Simulation summary

[r2SCAN meta-GGA] NbSiSb [P4/nmm, no. 129]: density of electronic states g(E) within roughly 0.2 eV on either side of the Fermi level = 0.157 states/eV per atom
[HSE06 hybrid DFT] Co2PdNi [P-6m2], (11-20) surface, 5.1 Å film: density of electronic states g(E) within roughly 0.2 eV on either side of the Fermi level = 0.217 states/eV per atom, spin polarization near EF = 9.64 %, largest local spin magnetic moment μ_spin = 2.286 Bohr magnetons
[DFT-LDA] intermetallic Ti2NbCo [P4/mmm, no. 123], (110)-oriented surface, 8.5 Å film: density of electronic states g(E) within roughly 0.2 eV on either side of the Fermi level = 1.048 states/eV per atom
[rVV10] TaMoS3Te [P2/m], sheet, 3 layers: density of electronic states g(E) within roughly 0.2 eV on either side of the Fermi level = 0.558 states/eV per atom
[WC] intermetallic V3Ru [Cmcm, no. 63]: density of electronic states g(E) within roughly 0.2 eV on either side of the Fermi level = 0.568 states/eV per atom
[DFT (PBEsol)] intermetallic Ti2NbSn [Cmcm, no. 63], (010)-oriented surface, 9.6 Å film: density of electronic states g(E) within roughly 0.2 eV on either side of the Fermi level = 1.245 states/eV per atom
[HSE06 hybrid DFT] intermetallic Fe5Ir [Cmmm, no. 65]: density of electronic states g(E) within roughly 0.2 eV on either side of the Fermi level = 0.322 states/eV per atom, spin polarization near EF = -41.42 %, largest local spin magnetic moment μ_spin = 3.062 Bohr magnetons
[HSE12s] intermetallic CoSn2, (100) film, about 13 Å thick, with Zr for the outermost Sn: density of electronic states g(E) within roughly 0.2 eV on either side of the Fermi level = 0.522 states/eV per atom
[DFT-LDA] intermetallic MnAu3 [I4/mmm, no. 139], (100)-oriented surface, 8.0 Å film (remark: doubtful): density of electronic states g(E) within roughly 0.2 eV on either side of the Fermi level = 0.561 states/eV per atom
[r2SCAN meta-GGA] MnCo3 [P-6m2], (11-20) surface, 6.1 Å film: density of electronic states g(E) within roughly 0.2 eV on either side of the Fermi level = 0.705 states/eV per atom, spin polarization near EF = -66.34 %, largest local spin magnetic moment μ_spin = 4.149 Bohr magnetons
[optPBE-vdW] TaMoSe4 [Pm], sheet, 1 layer: density of electronic states g(E) within roughly 0.2 eV on either side of the Fermi level = 0.583 states/eV per atom
[DFT (PBEsol)] titanium palladium germanide TiPdGe [P6_3mc, no. 186], (11-20)-oriented surface, 8.4 Å film: density of electronic states g(E) within roughly 0.2 eV on either side of the Fermi level = 0.911 states/eV per atom
[r2SCAN+D3(BJ)] zirconium ruthenium germanide Zr2RuGe2 [P4/mbm, no. 127], (100)-oriented surface, 12.9 Å film: density of electronic states g(E) within roughly 0.2 eV on either side of the Fermi level = 0.588 states/eV per atom
[r2SCAN meta-GGA] orthorhombic Co2Si, (110)-oriented surface, 5.8 Å film (remark: doubtful: the average over energy may be far from the value at the Fermi level itself, and can even change the other way): density of electronic states g(E) within roughly 0.2 eV on either side of the Fermi level = 0.483 states/eV per atom
[DFT (PBEsol)] CsCl-type CoZr (remark: not the ground state): density of electronic states g(E) within roughly 0.2 eV on either side of the Fermi level = 1.170 states/eV per atom, mean Fermi velocity ⟨vF⟩ = 3.816 10⁵ m/s, spin polarization near EF = -11.14 %, largest local spin magnetic moment μ_spin = 0.522 Bohr magnetons
[vdW-DF-cx] intermetallic Ca2MgNi2 [Immm, no. 71], (100)-oriented surface, 8.3 Å film: density of electronic states g(E) within roughly 0.2 eV on either side of the Fermi level = 0.626 states/eV per atom
[optB88-vdW] intermetallic CaMg2Cu4, (100) film, about 8 Å thick (on the ordered crystal's own axes) (remark: doubtful): density of electronic states g(E) within roughly 0.2 eV on either side of the Fermi level = 0.329 states/eV per atom
[HSEsol] ordered NiGa0.8Al0.2 [P4/mmm, no. 123]: density of electronic states g(E) within roughly 0.2 eV on either side of the Fermi level = 0.278 states/eV per atom
[vdW-DF] zirconium iridium silicide ZrIr2Si [Cmcm, no. 63], (001)-oriented surface, 3.4 Å film: density of electronic states g(E) within roughly 0.2 eV on either side of the Fermi level = 1.572 states/eV per atom
[r2SCAN+rVV10] intermetallic VNi2Zn [P4/mmm, no. 123]: density of electronic states g(E) within roughly 0.2 eV on either side of the Fermi level = 0.608 states/eV per atom, mean Fermi velocity ⟨vF⟩ = 3.996 10⁵ m/s
[r2SCAN meta-GGA] intermetallic Ta2AuAl, (110) film, about 8 Å thick: density of electronic states g(E) within roughly 0.2 eV on either side of the Fermi level = 0.703 states/eV per atom
[DFT (PBEsol)] manganese nitride MnN [I4/m, no. 87], (100)-oriented surface, 11.1 Å film: density of electronic states g(E) within roughly 0.2 eV on either side of the Fermi level = 0.685 states/eV per atom, spin polarization near EF = -9.99 %, largest local spin magnetic moment μ_spin = 1.573 Bohr magnetons
[DFT (PBEsol)] intermetallic MgScIr2Ga2 [P-3m1, no. 164]: density of electronic states g(E) within roughly 0.2 eV on either side of the Fermi level = 0.277 states/eV per atom, Voigt–Reuss–Hill shear modulus = 63.40 GPa, VRH-averaged elastic modulus E = 163.6 GPa, second-order elastic constant C11 = 284.1 GPa, second-order elastic constant C12 = 126.2 GPa, second-order elastic constant C13 = 79.74 GPa
[DFT-LDA] intermetallic Rh4Pt [I4/m, no. 87], (001)-oriented surface, 7.6 Å film: density of electronic states g(E) within roughly 0.2 eV on either side of the Fermi level = 1.838 states/eV per atom
[HSE06 hybrid DFT] intermetallic Y2ScAg [P4/mmm, no. 123], (110)-oriented surface, 7.4 Å film: density of electronic states g(E) within roughly 0.2 eV on either side of the Fermi level = 1.044 states/eV per atom
[r2SCAN meta-GGA] magnesium zirconium antimonide MgZrSb [I4/mmm, no. 139], (001)-oriented surface, 7.4 Å film: density of electronic states g(E) within roughly 0.2 eV on either side of the Fermi level = 0.519 states/eV per atom
[DFT-LDA] intermetallic NbAu2 [Cmcm, no. 63], (001)-oriented surface, 9.6 Å film (remark: doubtful: the cells may differ in a second way, such as a distortion that only some of them made, so their differences needn't come from the stated change): density of electronic states g(E) within roughly 0.2 eV on either side of the Fermi level = 0.506 states/eV per atom
[HSE06+D3(BJ)] OsOCl2 [Immm]: density of electronic states g(E) within roughly 0.2 eV on either side of the Fermi level = 0.176 states/eV per atom, mean Fermi velocity ⟨vF⟩ = 10.15 10⁵ m/s
[DFT (PBEsol)] barium manganese phosphide BaMnP [P4/nmm, no. 129], (100)-oriented surface, 9.4 Å film: density of electronic states g(E) within roughly 0.2 eV on either side of the Fermi level = 0.757 states/eV per atom, spin polarization near EF = -17.49 %, largest local spin magnetic moment μ_spin = 2.190 Bohr magnetons
[rMS-RPBEl] calcium palladium germanide Ca2Pd2Ge [C2/c, no. 15], (100)-oriented surface, 9.4 Å film: density of electronic states g(E) within roughly 0.2 eV on either side of the Fermi level = 0.447 states/eV per atom
[DFT (PBEsol)] intermetallic Sc5Ag4Al [P4/mmm, no. 123]: density of electronic states g(E) within roughly 0.2 eV on either side of the Fermi level = 0.765 states/eV per atom, Voigt–Reuss–Hill shear modulus = 36.98 GPa, VRH-averaged elastic modulus E = 97.55 GPa, second-order elastic constant C11 = 117.0 GPa, second-order elastic constant C12 = 75.51 GPa, second-order elastic constant C13 = 76.74 GPa
[r2SCAN+SOC] HfGe [Fm-3m], (001) surface, 21.5 Å film: density of electronic states g(E) within roughly 0.2 eV on either side of the Fermi level = 0.178 states/eV per atom